{"formula": "Sc2AgAu", "sg": "P4/mmm, #123", "xc": "r2SCAN", "volume [Å³/atom]": 20}
{"formula": "Au3In2Ga2", "sg": "C2/m, #12", "xc": "r2SCAN", "volume [Å³/atom]": 21}
{"formula": "C4H4BrCu3N6", "sg": "P-1, #2", "xc": "r²SCAN+rVV10", "volume [Å³/atom]": 12}
{"formula": "BaAg2SiTe2Se2", "sg": "C2, #5", "xc": "r²SCAN+rVV10", "volume [Å³/atom]": 28}